When the initial complex of Rh(CH2CHCH2)(CO)2 with In(CH3)3 on the gas-phase ligand-exchange pathway to Rh(CH3)(CO)2 + In(CH2CHCH2)(CH3)2 (singlet) is calculated with ωB97X-D3(BJ), the d(Rh–C) for the bond broken by the reaction is 2.16 Å, the bond order (Mayer) of the Rh–C bond broken on going from reactants to products is 1.67, the d(In–C) for the bond broken by the reaction is 2.17 Å, the bond order (Mayer) of the In–C bond broken on going from reactants to products is 1.04, the r_Rh–C (bond formed during the reaction) is 3.74 Å and the bond order (Mayer) of the Rh–C bond formed on going from reactants to products is 0.00.